Calculated properties

When NiCo6Ti5 [No. 71] is calculated with r²SCAN, the fractional change in magnetic moment per fractional change in volume is 2.15 and the bulk modulus is 162 GPa.
We ran r²SCAN on Zn3FeSc2 [No. 166] and found that its fractional change in magnetic moment per fractional change in volume is 0.57 and its bulk modulus is 93.8 GPa.